Compound	Symmetry	Theory	Result	experiment
BaIn4Ga3	P4/mmm, tetragonal	DFT (PBE)	theoretical density 6.226 g/cm^3; mean nearest-neighbour (NN) spacing 2.915 Å; length of lattice vector a 5.053 Å; c-axis lattice parameter 8.417 Å; average first-shell bond length around the Ga site 2.873 Å	-
zinc-blende ZnS	F-43m, cubic	GW (G0W0@PBE)	theoretical smallest direct gap 3.160 eV	band gap 3.6 eV (sphalerite)
NaCu3O2	R-3m, rhombohedral	DFT (PBE)	directional harmonic mean hole mass ⟨1/mh*⟩⁻¹ 0.832 m_e	-
CsGdW2O8	C2/c, monoclinic	PBE+U	maximum local spin moment 6.840 μ_B	-